LiVO(PO₄) in Pnma
functional: r2SCAN+U
modulus of rigidity (G): 64 GPa
tensile modulus: 160 GPa

beta-ZrSi
functional: isotropic Eliashberg theory in r2SCAN
Tc (isotropic Migdal–Eliashberg): 0.0 K

ordered Hg₀.₅Cd₀.₅Te₀.₅S₀.₅ in I2₁2₁2₁
functional: MPB, on r2SCAN+rVV10 with the gap of HSE06
minimum waveguide pitch (two guides, λ = 1550 nm): 1180 nm

ordered CsIn₀.₅Al₀.₅F₃ in Fm-3m, (111) surface plane
functional: r2SCAN meta-GGA
ionization energy: 5.17 eV